Computed values

CuGaI₄ (I4̄), p-type transport / HSE06 + SOC / highest power factor over relaxation time (300 K): 8.2 ×10¹⁰ W/(m K² s) / highest power factor over relaxation time (600 K): 22 ×10¹⁰ W/(m K² s) / highest power factor over relaxation time (900 K): 34 ×10¹⁰ W/(m K² s)
ScIrF6 (R-3), electrons / r2SCAN + SOC / highest power factor over relaxation time (300 K): 38 ×10¹⁰ W/(m K² s) / highest power factor over relaxation time (600 K): 64 ×10¹⁰ W/(m K² s) / highest power factor over relaxation time (900 K): 78 ×10¹⁰ W/(m K² s)
CsNaTiO₃ (Cmcm), negative charge carriers (e⁻) / HSE06 + SOC / highest power factor over relaxation time (300 K): 6.6 ×10¹⁰ W/(m K² s) / highest power factor over relaxation time (600 K): 16 ×10¹⁰ W/(m K² s) / highest power factor over relaxation time (900 K): 22 ×10¹⁰ W/(m K² s)
Ir₆Sn₅B₂ (P6̄2m), p-type transport / HSE06 + SOC / highest power factor over relaxation time (300 K): 1.4 ×10¹⁰ W/(m K² s) / highest power factor over relaxation time (600 K): 2.7 ×10¹⁰ W/(m K² s) / highest power factor over relaxation time (900 K): 3.7 ×10¹⁰ W/(m K² s)
Bi3AsTe3 (P21/m), holes / r2SCAN + SOC (remark: The undoped crystal's own electrons and holes change the coefficient by 10 μV/K or more up to 10²⁰ per cm³ at 300 K, up to 10²¹ at 600 K and up to 10²¹ at 900 K, and the second set's often at heavier doping and lower temperature too. Those values, of which some even have their sign reversed, hang on the overlap, and on giving electrons and holes the same relaxation time. r2SCAN can close a real gap. HSE06 gives these bands no gap) / highest power factor over relaxation time (300 K): 6.7 ×10¹⁰ W/(m K² s) / highest power factor over relaxation time (600 K): 14 ×10¹⁰ W/(m K² s) / highest power factor over relaxation time (900 K): 5.5 ×10¹⁰ W/(m K² s)
BaTiGe2O7 (C2), holes / r2SCAN + SOC / highest power factor over relaxation time (300 K): 13 ×10¹⁰ W/(m K² s) / highest power factor over relaxation time (600 K): 24 ×10¹⁰ W/(m K² s) / highest power factor over relaxation time (900 K): 26 ×10¹⁰ W/(m K² s)
YAgOTe (P4/nmm), p-type transport / HSE06 + SOC / highest power factor over relaxation time (300 K): 27 ×10¹⁰ W/(m K² s) / highest power factor over relaxation time (600 K): 64 ×10¹⁰ W/(m K² s) / highest power factor over relaxation time (900 K): 92 ×10¹⁰ W/(m K² s)
Cs₂NaHoCl₆ (Fm3̄m), negative charge carriers (e⁻) / HSE06 / highest power factor over relaxation time (300 K): 16 ×10¹⁰ W/(m K² s) / highest power factor over relaxation time (600 K): 37 ×10¹⁰ W/(m K² s) / highest power factor over relaxation time (900 K): 47 ×10¹⁰ W/(m K² s)